1. Co2ZrGe2 [I4/mmm], +0.8% biaxial strain in the (110) plane: HSE06 (remark: without LO-TO splitting) maximum zone-center phonon frequency (no LO-TO splitting) 344 cm⁻¹
2. full-Heusler TiCo2Ge: PBEsol (remark: without LO-TO splitting) maximum zone-center phonon frequency (no LO-TO splitting) 260 cm⁻¹
3. MgCdHgCuO4 [Cm, No. 8]: PET-OMat-S (machine-learned potential) (remark: without LO-TO splitting) maximum zone-center phonon frequency (no LO-TO splitting) 509 cm⁻¹
4. TiTa3Nb2C6 [P3m1, No. 156]: MACE-MPA-0 (machine-learned potential) (remark: without LO-TO splitting) maximum zone-center phonon frequency (no LO-TO splitting) 690 cm⁻¹
5. TiPdPtGa [F-43m, No. 216]: r2SCAN (remark: without LO-TO splitting) maximum zone-center phonon frequency (no LO-TO splitting) 205 cm⁻¹
6. BaGe2Te3 [P-3m1, No. 164]: rVV10+SOC (remark: without LO-TO splitting) maximum zone-center phonon frequency (no LO-TO splitting) 146 cm⁻¹
7. RbTlPdF3Br [Pm], -1% biaxial strain in the (001) plane: r2SCAN (remark: without LO-TO splitting) maximum zone-center phonon frequency (no LO-TO splitting) 502 cm⁻¹
8. ZrAuCl6 [P-1, No. 2], -1% equibiaxial strain in (010): rVV10 (remark: without LO-TO splitting) maximum zone-center phonon frequency (no LO-TO splitting) 329 cm⁻¹